We ran MS-B86bl on a (0001) thin film of Ta2Nb5 (around 13 Å thick, {111} surface in the parent cubic setting) and found that its calculated bandgap is 0.00 eV.
When the (100) surface of BaZnO2 (Pnma) (11.9 Å film) is calculated with DFT-HSE06, the calculated bandgap is 2.28 eV.
When the (110) surface of PtAuAgZn (P4mm) (4.1 Å film) is calculated with DFT-HSE06, the calculated bandgap is 0.00 eV.
We ran vdW-DF-cx on hexagonal TaNbN2 (P-6m2) and found that its calculated bandgap is 0.00 eV.
When the (100) face of tetragonal In5AsSb4 (I-4) (5.1 Å thick layer) is calculated with HISS+SOC, the calculated bandgap is 0.56 eV.
We ran DFT-HSE06 on hexagonal Co2Sn3 (P63/mmc) and found that its calculated bandgap is 0.00 eV.
When the (010) surface of Mg3SeTe2 (Cc) (13.3 Å film) is calculated with mTASK, the calculated bandgap is 4.64 eV.
When LiNaPb2Br4Cl2 (P1) is calculated with LAK, the calculated bandgap is 3.79 eV.